Calculations on Ga substituting for Be in SrBeF4 [P21/c] (1 in 8) with LC-ωPBE (remark: doubtful) yield a calculated widest gap near the Fermi level of 8.143 eV.
With r2SCAN+D4, we obtain for InGa3P3As [R3m, #160] a formation energy of -0.4 eV per atom.